* ScMgPt2 (No. 225): DFT-PBEsol net magnetization 0.00 μ_B/atom